First-principles data

r2SCAN run on wakefieldite (yttrium vanadate), under uniaxial strain of +1.5% in the [001] direction, other dimensions fixed finished: strain energy Es = 2.617 meV per atom, applied uniaxial stress (σ > 0 for tension) = 4.502 GPa